{"compound": "orthorhombic Bi2Sn2Mg", "space_group": "#36", "method": "r²SCAN", "remark": "doubtful", "mean density of states in a window of roughly ±0.4 eV centred on E_F [states/eV per atom]": 0.409}